Computed values

| Formula | Symmetry | System | Functional | Remark | Result |
|---|---|---|---|---|---|
| the reaction Ru(EtCp)2(g) + 1/2 [AlH(CH3)2]3(g) → RuAl(s) + 1/2 Al(CH3)3(g) + 2 cyclo[C(CHCH3)CHCHCHCH](g) + H2(g) + 3/2 CH4(g) | - | - | RPBE//rev-vdW-DF2 | this method missed its lab check, putting depositions too far uphill | E_elec(products) − E_elec(reactants) 0.20 eV; free energy change of the reaction at 200 °C, 1 bar of each gas -2.49 eV; free energy change of the reaction at 300 °C, 1 bar of each gas -3.00 eV; free energy change of the reaction at 400 °C, 1 bar of each gas -3.50 eV |
| gaseous RuF2(NH2) | - | name: amidodifluororuthenium | binary-encounter-Bethe (BEB) theory on Hartree-Fock orbitals with an ωB97M-V threshold | not checked against measurements; Hartree-Fock's electronic state may differ from DFT's; a ground state's spin is unsure | peak electron-impact TICS 8.68 Å²; electron energy E_max at peak ionization cross section 102 eV |
| amorphous ZrO2 | - | one N2 molecule, at one cell's lowest site, centred 0.74 Å from the nearest atom of the undisturbed glass, closest contact N to Zr 2.43 Å, at rest | r2SCAN+rVV10 | a learned potential made the glass; bonds of the glass change; for the intact gas, which may also react with the glass | highest harmonic normal-mode frequency of the gas species with the glass network fixed 2400 1/cm; 2nd highest harmonic frequency of the guest (host atoms fixed) 330 1/cm; 3rd highest harmonic vibrational wavenumber of the guest in the rigid glass 300 1/cm; 4th highest guest harmonic frequency in the frozen-host approximation 260 1/cm; 5th highest guest harmonic frequency in the frozen-host approximation 240 1/cm; 6th highest guest harmonic frequency in the frozen-host approximation 200 1/cm |
| monoclinic HfO₂ | - | Hf vacancy defect, net spin moment: 1 μB for charge -1, 0 μB for charge -2, metastable defect configuration for charge -2 | DFT (r2SCAN) | one charge is never the lowest (negative U); one vibration describes it poorly; such values missed their lab check | effective phonon energy ħΩ in charge state -1, along the -1/-2 configuration coordinate 19 meV; Huang–Rhys factor in charge state -2, starting from the geometry of charge state -1 56; effective phonon energy ħΩ in charge state -2, along the -1/-2 configuration coordinate 28 meV; emission FWHM at 0 K for electron capture in charge state -1 0.49 eV |
| clean Ru(0001) surface | - | reaction HfCp(NMe2)3 → C11H22HfN3* + H* (by C-H scission; HfCp(NMe2)3 = (cyclopentadienyl)tris(dimethylamido)hafnium) at a full inhibitor layer of benzenethiol (bound by PhSH → C6H5* + S* + ½ H2; 1.9 per nm²), 1.57 nm² surface unit cell, gas-phase pressure of 10 Pa | transition-state theory on rev-vdW-DF2//r2SCAN+rVV10 | not checked against measurements; a product has no bond to the surface, and might desorb; the inhibitors move aside, over an unknown barrier; with estimated vibrations | log10 of the rate constant of the reverse reaction in s⁻¹ at 250 °C 5.0 |
| H in place of one Ni atom 0.3 Å below the Ni/Si-terminated NiSi(111) surface | - | axes b < a < c, H sits at the side of the vacancy, whose formation is included | r2SCAN+rVV10 on rescaled rev-vdW-DF2 geometries | the same calculation in rev-vdW-DF2 missed its lab check on pure metals | substitution energy (H taken from gaseous ½ H2, Ni returned to ferromagnetic solid Ni) 0.90 eV; segregation energy E_seg with respect to the same type of site at a depth of 4.0 Å (negative if this site is favoured) -1.61 eV |
| gaseous Fe(allyl)2 | - | - | ωB97M-V//PBE0-D3(BJ) | - | ground-state multiplicity 3 |
| clean Cu(111) surface | - | reaction [C4H9O3P]H* + Ru(EtCp)2 → [C4H9O3P]Ru(EtCp)* + EtCpH (Ru(EtCp)2 = bis(ethylcyclopentadienyl)ruthenium) at a full inhibitor layer of butylphosphonic acid (bound by BuPO3H2 → PC4H10O3* + ½ H2; 5.4 per nm²), A = 1.48 nm² per cell | r2SCAN+rVV10 | not checked against measurements; from a constrained structure, not a true saddle | ETS − E(separated reactants) 6.51 eV; energy barrier with respect to the adsorbed state 7.11 eV |
| Mg-doped tetragonal (P42/nmc) Hf₀.₅Zr₀.₅O₂ with Mg on 3.12% of cation sites and compensating vacancies on 1.56% of O sites | - | Zr₁₆Hf₁₅MgO₆₃ SQS supercell, one configuration, matched to the polar phase's (001) plane at -1% biaxial strain, own lowest-energy orientation | DFT (PBEsol) | the same calculation in r2SCAN+rVV10 missed its lab check | mean static k value at fixed strain 54.1; clamped out-of-plane static dielectric constant with the c axis lying in the film plane 73.8; minimum principal static dielectric constant (clamped, constant strain) 19.7; ε2^S (static, ε1^S ≤ ε2^S ≤ ε3^S, principal values) 68.6; highest principal static relative permittivity at constant strain 73.8 |
| protolysis reaction MoCl₅(g) + (CH₃)₃CNH₂(g) → Mo((CH₃)₃CNH)Cl₄(g) + HCl(g) | - | - | ωB97M-V//ωB97X-D3(BJ) | - | Eckart tunnelling correction κ for the highest-energy TS at 100 °C 1.3; Eckart tunnelling correction κ for the highest-energy TS at 200 °C 1.2; Eckart tunnelling correction κ for the highest-energy TS at 300 °C 1.1; Eckart tunnelling correction κ for the highest-energy TS at 400 °C 1.1 |
| amorphous oxide with a metal composition of In:Ga:Zn = 5:1:3 | - | O atom (bonded to 2 In, 1 Ga and 1 Zn; 2.86 Å from the defect) at an O vacancy holding two H (charge 0; as two H on metals; the missing O was bonded to 2 In and 1 Zn; nearest metals In at 2.1 Å, In at 2.1 Å, Zn at 2.2 Å, In at 3.2 Å and Zn at 3.2 Å) | DFT (r2SCAN) | such values missed their lab check; a learned potential made the glass | oxygen-17 quadrupolar coupling C_Q -1.34 MHz; ηQ 0.24 |
| Ge–O bond cleavage in GeCl₂(OH)-OGeH₃ (a cluster model of GeO₂) by HF₂⁻ in aqueous solution | - | 3 added explicit waters, c(etchant) = 1 mol/L, along the associative path | r2SCAN-D4/SMD//B3LYP-D4 | this method missed its lab check | Gibbs energy ΔG of the post-reactive complex relative to the reactants at infinite separation (25 °C) -12.7 kJ/mol |
| the gas-phase reaction SiMe3(StBu) → SiMe3(SH) + Me2C=CH2 | - | - | PBE0-D3(BJ) | not checked against measurements | enthalpy of activation at 298 K (one step) 216.7 kJ/mol; entropy of activation at 298 K and 1 bar (one step) 22 J/(mol K) |
| gaseous BH2Et | - | name: ethylborane | binary-encounter-Bethe (BEB) theory on Hartree-Fock orbitals with an ωB97M-V threshold | not checked against measurements | total electron impact ionisation cross-section at 12 eV 0.0690 Å²; total electron impact ionisation cross-section at 15 eV 0.764 Å²; total electron impact ionisation cross-section at 20 eV 2.65 Å²; total electron impact ionisation cross-section at 30 eV 5.50 Å²; total electron impact ionisation cross-section at 50 eV 7.79 Å²; total electron impact ionisation cross-section at 70 eV 8.23 Å² |
| interstitial O at an asymmetric Σ33 GB in bcc Mo, 33.6° (-2 -13 5)/(-3 -3 2) | - | rank 3 among 90 sites, lowest MLIP energy first, solute density 0.72 nm⁻² | DFT (r2SCAN) | - | minimum O-Mo distance 2.02 Å; O solute Bader net charge -1.24 e; O solute Voronoi volume 11.9 Å³ |
| 4H-SiC | - | Mo interstitial, ground-state configuration in each charge state | hybrid DFT (HSE06) | not checked against measurements | (+/0) charge transition level above the VBM 1.85 eV; pressure coefficient of the (+1/0) transition level relative to the valence band maximum -3 meV/GPa; d(EC − ET)/dp, +1/0 level 5 meV/GPa |
| low quartz (SiO₂) | - | H–As complex (Hᵢ–As_Si), charge 0, C1 symmetry, local vibrational mode: the 3rd highest of 4, in a phonon gap | DFT (r2SCAN) | its lab check passed, but had no case like this | deuterium isotopic shift Δν in the harmonic approximation (D substituted for the defect H) -4.7 1/cm; harmonic isotopic frequency ratio ω_H/ωD (D substituted for the H atom of the defect) 1.005 |
| GaN(0001) with three NH₂ and one NH₃ per four surface Ga atoms (one adsorbate on each) | - | band of the torsion of NH2 bonded to Ga (the 3rd highest in wavenumber of 4 such; 3 modes per cell), in-plane cell area of 1.0 nm² | r2SCAN+rVV10 | the slab has an unscreened polarization field | ν̃_harm of the band's lowest-wavenumber component 444 1/cm; ω_harm (highest mode of the band) 452 1/cm |
| sapphire (Al₂O₃) | - | substitutional Mg impurity at the Al site, ground-state configuration in each charge state | hybrid DFT (HSE06) | the supercell may bias an open shell's anisotropy; not checked against measurements | lowest eigenvalue of the elastic dipole tensor in charge state +1, with the Fermi level at the VBM (positive for lattice expansion) 7.9 eV; elastic dipole P_mid (intermediate eigenvalue, positive for outward expansion of the crystal), charge +1, EF = VBM 9.6 eV; largest elastic dipole eigenvalue at charge +1, Fermi energy at the valence-band maximum (positive if the lattice expands) 16.4 eV |
| Si–O bond cleavage in Si(OH)₃-OSiH₃ (a cluster model of SiO₂) by HF₂⁻ in aqueous solution | - | no further explicit waters, etchant at 1 mol/L, associative path | PBE0-D3(BJ)/SMD//B3LYP-D4 | this method missed its lab check; the change with temperature is unreliable; with so few waters the separated reactants lie too high, so the etchant seems too reactive | log10 k (Eyring, per bond, k in s⁻¹, 80 °C, 1 M etchant) 6.6 |
| amorphous oxide with a metal composition of In:Ga:Zn = 5:1:6 | - | O atom (bonded to 2 In and 2 Zn at 1.92 to 2.25 Å), non-defective cell, melt-quench realization 1 | r2SCAN with semicore states | such values missed their lab check; a learned potential made the glass; the sign means little, as η is near 1 | oxygen-17 quadrupolar coupling C_Q -1.86 MHz |
| gaseous Al(OAc)2 | - | name: bis(acetato)aluminium | ωB97M-V//ωB97X-D3(BJ) | - | ΔE_relax (cation, neutral geometry → cation geometry) -1.63 eV; anion energy at the rearranged equilibrium geometry minus that at the neutral geometry -0.91 eV |
| lone hafnium atom on a free-standing one-layer 1T-ZrS₂ membrane with one missing S atom in the top face | - | binding site reached from above the sheet | r2SCAN+rVV10 | - | Bader effective charge of Hf, positive for electron loss 0.94 e; Hirshfeld magnetic moment of Hf 0.00 Bohr magnetons; total spin moment M_tot 0 Bohr magnetons; shortest Hf-S distance 2.41 Å; shortest Hf-Zr distance 3.01 Å |
| MoSi2 | I4/mmm | free-standing 1.17 nm thick (001) film, 9 atomic layers, both faces Si-terminated and cut 1.29 Å above the next Mo layer, 300 K, current along [110] | PBEsol on rescaled r2SCAN geometries | not checked against measurements | width-normalized ballistic conductance 3.92 G₀/nm; area-normalized ballistic conductance 0.260 ×10¹⁵ S/m²; specific ballistic conductance (G/A) divided by its bulk value 2.14; conductivity ratio σ/σ_bulk assuming equal, constant relaxation times 1.87 |